{"formula": "GaAu2Li2Ge", "sg": "P-6m2, No. 187", "xc": "DFT (r2SCAN)", "electrons per atom (filled shells, Ge 4s)": 1.6, "band centre from the Fermi level (filled shells, Ge 4s) [eV]": -8.65, "electrons per atom (filled shells, Ge 4p)": 3.2, "band centre from the Fermi level (filled shells, Ge 4p) [eV]": -3.49}
{"formula": "YPbSbI2", "sg": "P3m1, No. 156", "xc": "r2SCAN shifted to the HSE06 gap with spin–orbit coupling", "refractive index at 589 nm (across c)": 4.01, "refractive index at 589 nm (along c)": 3.54}
{"formula": "BeFeSi", "sg": "I4mm, No. 107", "xc": "DFT (r2SCAN)", "electron density of states mass [m_e]": 3.7, "effective density of conduction states at 300 K [per cm³]": 1.8e+20, "distance to the next conduction band [eV]": 1.66, "hole mass [m_e]": 0.42, "hole density of states mass [m_e]": 1.2, "effective density of valence states at 300 K [per cm³]": 3.2e+19}
{"formula": "cubic barium zirconate", "sg": "Pm-3m, No. 221", "xc": "r2SCAN shifted to the HSE06 gap", "onset of direct absorption at 10 per μm [eV]": 5.55, "direct absorption at 589 nm [per μm]": 0.00, "efficiency of an ideal solar cell 0.5 μm thick by direct absorption [%]": 0.0}